First-principles data

| Compound | Symmetry | Functional | Remark | Result | expt. |
|---|---|---|---|---|---|
| α-cesium chloride | Pm3̄m, #221 | r²SCAN+rVV10 shifted to the HSE06 gap | - | direct optical absorption onset E_onset at 10 μm⁻¹ 7.38 eV; 589 nm absorption coefficient due to k-conserving transitions 0.00 per μm; ideal solar conversion efficiency of a 0.5 micron thick PV cell without phonon-assisted absorption 0.0 % | - |
| C₁₁H₁₃CuNO₆ | P2₁, #4 | r²SCAN+rVV10 | - | electron band mass 15.00 m₀ | - |
| BaAg2SiSe2S2 | C2 | r²SCAN+rVV10 | - | distance to the convex hull 12 meV per atom; E_coh 4.11 eV atom⁻¹; density 5.17 g/cm^3 | - |
| Ru2IrGa4 | I4/mmm | r2SCAN | metallic, and in good metals electrons carry most of the heat | Pugh's ratio B/G 1.98; longitudinal wave velocity 5.53 km/s; shear-wave speed cs 3.03 km/s; average acoustic velocity 3.38 km/s; ΘD 409 K; minimal lattice thermal conductivity (k_min) 1.1 W/(m·K) | - |
| La-Mn-Pt-Ga compound La₂MnPt₃Ga₄ | P4̄m2, #115 | r2SCAN | - | n(La 5d) per atom summed over filled states 2.1; EF-referenced center of mass of the occupied La 5d partial DOS -2.56 eV; n(La 4f) per atom summed over filled states 0.2; EF-referenced center of mass of the occupied La 4f partial DOS -1.88 eV; n(Mn 3d) per atom summed over filled states 5.5; EF-referenced center of mass of the occupied Mn 3d partial DOS -3.17 eV | - |
| calcium gold gallium germanide (Ca₂Au₃Ga₄Ge) | P4̄m2, #115 | r2SCAN | - | unscreened free-electron (Drude) plasma energy 5.25 eV; lowest unscreened intraband plasma energy over electric-field directions 4.02 eV; position of the lowest plasmon resonance 12.83 eV; −ε1/ε2 at 633 nm 0.61; solar absorptance of an opaque sample 33 %; visible light transmittance of a 10 nm film 29 % | - |
| Pt-In-Ga compound Pt₈InGa₂ | C2/m, #12 | r2SCAN | - | unscreened free-electron (Drude) plasma energy 3.91 eV; lowest unscreened intraband plasma energy over electric-field directions 3.50 eV; position of the lowest plasmon resonance 20.82 eV; −ε1/ε2 at 633 nm 0.32; solar absorptance of an opaque sample 36 %; visible light transmittance of a 10 nm film 23 % | - |
| Li4Sr3Ge2N6 | C2/m | HSE06 | - | computed Eg^dir 3.62 eV; computed SOC-corrected band gap 3.39 eV | - |
| monoclinic celsian barium aluminosilicate | - | r2SCAN | - | m*_DOS (electrons) 0.47 m₀; effective density of states in the conduction band at 300 K 8.2e+18 cm⁻³; splitting between the lowest and second-lowest conduction bands 1.07 eV; valence-band hole effective mass 34 m₀; hole DOS effective mass 19 m₀; Nv at 300 K 2.2e+21 cm⁻³ | - |
| Cu2ZnIn2S5 | Cm | r2SCAN | - | mean Bader basin volume V_Bader of Cu 14.2 Å^3; mean Bader basin volume V_Bader of Zn 13.4 Å^3; mean Bader basin volume V_Bader of In 18.7 Å^3; mean Bader basin volume V_Bader of S 25.9 Å^3 | - |
| lithium barium cadmium arsenide (Li₂Ba₃Cd₂As₄) | P3̄m1, #164 | r²SCAN+rVV10 | - | mean Bader basin volume V_Bader of Li 4.1 Å^3; mean Bader basin volume V_Bader of Ba 28.6 Å^3; mean Bader basin volume V_Bader of Cd 22.8 Å^3; mean Bader basin volume V_Bader of As 39.4 Å^3 | - |
| La-Y-Ag compound LaYAg₂ | P4/mmm, #123 | r2SCAN | - | ΔHf -0.27 eV atom⁻¹ | - |
| indium bismuth telluride (In₄BiTe₂) | C2/m, #12 | r²SCAN+rVV10 | - | mean Bader basin volume V_Bader of In 28.1 Å^3; mean Bader basin volume V_Bader of Bi 37.7 Å^3; mean Bader basin volume V_Bader of Te 39.3 Å^3 | - |
| CuAl2-type iron distannide | - | r2SCAN | - | maximum sphere-projected spin moment 2.50 μ_B | ordered moment = 1.6 μB (tetragonal, for Fe, neutron diffraction) |
| C₅H₁₀Cl₃MoO₂ | P1̄, #2 | r²SCAN+rVV10 | - | n(O 2p) per atom summed over filled states 4.4; centre of gravity of the occupied O 2p states with respect to the top of the valence band -4.90 eV; n(Cl 3p) per atom summed over filled states 5.4; centre of gravity of the occupied Cl 3p states with respect to the top of the valence band -2.74 eV | - |
| C₁₀H₂₄Br₃HgN | P1̄, #2 | r²SCAN+rVV10 | - | electron effective mass me* at 6° to [101] 0.66 m₀; electron effective mass me* at 20° to [101̄] 1.9 m₀; effective mass of electrons (9° from the normal to the a–c plane) 5.0 m₀ | - |
| W3CrP8 | Cm | r2SCAN | - | average net Bader charge per W atom 1.05 e; average net Bader charge per Cr atom 0.98 e; average net Bader charge per P atom -0.52 e | - |
| potassium metasilicate (K₂SiO₃) | P2₁/c, #14 | r²SCAN + spin-orbit coupling | - | r2SCAN-calculated gap including spin-orbit effects 4.53 eV | - |
| lanthanum palladium germanide (LaPd₃Ge) | I4mm, #107 | r2SCAN | - | elastic stiffness constant C11 153 GPa; elastic stiffness constant C12 92.0 GPa; elastic stiffness constant C13 108 GPa; elastic stiffness constant C33 173 GPa; elastic stiffness constant C44 38.3 GPa; elastic stiffness constant C66 41.4 GPa | - |
| FeNi6Sb | P-6m2 | r2SCAN | - | magnetization 0.73 T; spin polarization ratio at the Fermi level -52 % | - |
| Cs₅HAt₄ | I4, #79 | r²SCAN+rVV10 | - | principal EFG component Vzz at the H site -0.009 ×10²¹ V/m²; EFG asymmetry parameter η at the H site 0.00; absolute value of the nuclear quadrupole coupling constant of hydrogen 0.0006 MHz; highest H NQR frequency 0.0004 MHz; principal EFG component Vzz at the At site -5.18 ×10²¹ V/m²; EFG asymmetry parameter η at the At site 0.69 | - |
| Sc8SiTe3 | Pm | r2SCAN | - | elastic stiffness constant C44 61.0 GPa; elastic stiffness constant C55 47.2 GPa; elastic stiffness constant C66 56.7 GPa; elastic stiffness constant C15 0.5 GPa; elastic stiffness constant C25 -0.1 GPa; elastic stiffness constant C35 2.4 GPa | - |
| Sc2Ir3Zn | P-3m1 | r2SCAN | - | volume per atom 15.5 Å3/atom | - |
| Co₃O₂F₄ | P1̄, #2 | r²SCAN+U | - | electron mass in a direction 24° away from the perpendicular to the b–c plane 24 m₀ | - |
| La-Pd-Au-Zn compound La₂PdAuZn₄ | Amm2, #38 | r2SCAN | - | mean Bader basin volume V_Bader of La 22.0 Å^3; mean Bader basin volume V_Bader of Pd 22.5 Å^3; mean Bader basin volume V_Bader of Au 25.0 Å^3; mean Bader basin volume V_Bader of Zn 17.5 Å^3 | - |
| Ti-Mo-Ga compound TiMoGa | I4/mmm, #139 | r2SCAN | - | interband ε2 at 0.5 eV 61; interband ε2 at 0.75 eV 42; interband ε2 at 1 eV 38; interband ε2 at 1.25 eV 36; interband ε2 at 1.5 eV 35; interband ε2 at 2 eV 26 | - |
| SrPtAl4 | Cmcm | r2SCAN | - | elastic stiffness constant C11 169 GPa; elastic stiffness constant C12 28.9 GPa; elastic stiffness constant C13 63.3 GPa; elastic stiffness constant C22 138 GPa; elastic stiffness constant C23 35.9 GPa; elastic stiffness constant C33 121 GPa | - |
| Pd-Cu-Au compound PdCuAu₂ | P4/mmm, #123 | r2SCAN | - | reflectance at a wavelength of 450 nm 53 %; reflectance at a wavelength of 550 nm 62 %; reflectance at a wavelength of 633 nm 66 %; reflectance at a wavelength of 650 nm 66 % | - |
| lithium lead lanthanum selenide (LiPbLaSe₃) | P2₁/m, #11 | r²SCAN+rVV10 shifted to the HSE06 gap | - | long-wavelength refractive index 2.81; electronic part of the relative permittivity (εel) 7.91; optical constant n at 589 nm 3.15; Δn(λ → ∞) 0.059; Δn at 589 nm 0.099; direct optical absorption onset E_onset at 1 μm⁻¹ 2.58 eV | - |
| thulium(III) oxide (Tm₂O₃) | Ia3̄, #206 | r2SCAN | - | m*_DOS (electrons) 0.47 m₀; effective density of states in the conduction band at 300 K 8.1e+18 cm⁻³; splitting between the lowest and second-lowest conduction bands 0.78 eV; valence-band hole effective mass 4.2 m₀; hole DOS effective mass 13 m₀; Nv at 300 K 1.1e+21 cm⁻³ | - |
| C₃H₇KN₈O₄ | P1̄, #2 | r²SCAN+rVV10 | - | ΔHf -0.42 eV atom⁻¹ | - |
| TcAuAl2 | P4/mmm | r2SCAN | - | real part ε1 of the complex permittivity for 633 nm light 0.97; imaginary part of the relative permittivity at 633 nm 19 | - |